DFT results

magnesium aluminate (MgAl2O4) in #227, spinel, [110] tension, all other stress components relaxed by HSE06 on r2SCAN geometries (remark: the same calculation in r2SCAN missed its lab check; in r2SCAN an instability sets in before the peak) -> ideal tensile strength estimated at the r2SCAN peak strain 32.1 GPa
interstitial C at the Σ5 (310)[001] symmetric tilt grain boundary in bcc Mo, one C atom per 0.31 nm² of boundary, pulled along its normal at 0 K with the lateral lattice held, 52-site bicrystal 5.2 Å across at its narrowest with boundaries 13 Å apart by RPBE (remark: not checked against measurements; usually a few % past an instability) -> peak normal stress σ_max in an ab initio tensile test 29.1 GPa
equiatomic iron-cobalt (CoFe) in #221, under uniaxial tension along [100], all other stress components relaxed by DFT (PBEsol) (remark: this method missed its lab check; the functionals may not fail in the same way) -> ideal tensile strength σ_ideal at the first Cauchy stress maximum 10.3 GPa, ideal strength to Young's modulus ratio 0.065
fcc Cu (perfect crystal), strained along the (-1-15) normal at 0 K, transverse cell clamped, shear-free, in the smallest cell so no slip can occur by RPBE (remark: not checked against measurements) -> peak normal stress σ_max in an ab initio tensile test 18.7 GPa
ruthenium (Ru) in #194, ordered alloy formed by replacing 1 out of every 16 Ru atoms with V, charge-neutral Ru15V cell with P-6m2 symmetry, under [0001] uniaxial tensile stress, remaining stresses zero by DFT (PBEsol) (remark: not checked against measurements; earlier instabilities weren't tested; the pure host has one before its peak) -> ideal tensile strength σ_ideal at the first Cauchy stress maximum 44.3 GPa, engineering strain corresponding to the ideal tensile strength 11.2 %, ideal tensile strength change (σ_alloy − σ_host)/σ_host -7.0 %
tungsten disulfide (WS2) in #194, 2H phase, stretched in the [10-10] direction, transverse and shear stresses relaxed by r2SCAN+rVV10 (remark: this method missed its lab check) -> ideal tensile strength σ_ideal at the first Cauchy stress maximum 29.0 GPa, ideal strength to Young's modulus ratio 0.120
iridium monosilicide (IrSi) in #62, MnP-type phase, cell edges b < a < c, stretched along [100] with zero transverse and shear stresses by DFT (PBEsol) (remark: the same calculation in r2SCAN missed its lab check; the crystal gives way abruptly) -> ideal tensile strength σ_ideal at the first Cauchy stress maximum 12.7 GPa
RuSi in Pm-3m, under a constant hydrostatic pressure of 4 GPa, in tension along [100], other stresses relaxed, stress and strain counted from the hydrostatic state by DFT (PBEsol) (remark: not checked against measurements; in r2SCAN an instability sets in before the peak) -> ideal tensile strength σ_ideal at the first Cauchy stress maximum 28.8 GPa, engineering strain corresponding to the ideal tensile strength 10 %
zirconium nitride (ZrN) in #225, under uniaxial tension along [211], all other stress components relaxed by r2SCAN meta-GGA (remark: this method missed its lab check) -> ideal tensile strength σ_ideal at the first Cauchy stress maximum 35.1 GPa, ideal strength to Young's modulus ratio 0.098
germanium nitride (Ge3N4) in #176, β-Si3N4 prototype, stretched along [10-10] with all other strains free to relax by r2SCAN meta-GGA (remark: this method missed its lab check; the crystal gives way abruptly) -> ideal tensile strength σ_ideal at the first Cauchy stress maximum 43.3 GPa
indium nitride (InN) in #186, wurtzite-type, stretched along [2-1-10] with transverse and shear stresses relaxed to zero by RPBE (remark: the same calculation in r2SCAN missed its lab check) -> ideal tensile strength σ_ideal at the first Cauchy stress maximum 18.9 GPa